{"compound": "underdense amorphous InGaZnO4 of density 5.53 g/cm³", "system": "In atom (bonded to 5 O; 3.95 Å from the defect) at interstitial H (charge +1; as a hydroxyl; nearest metals Ga at 2.3 Å, Ga at 2.3 Å, Zn at 2.5 Å, In at 2.9 Å and In at 3.0 Å)", "method": "r2SCAN", "remark": "not checked against measurements; a learned potential made the glass; includes a lasting rearrangement of the glass; without the cell's charged background, about 0.2 eV higher per unit of positive charge; with the core hole its sign may differ", "ΔEB(In 1s, initial state) with respect to the pristine-film In average [eV]": -0.18, "In 1s binding energy shift in the initial-state approximation, relative to the same atom without the defect [eV]": -0.04}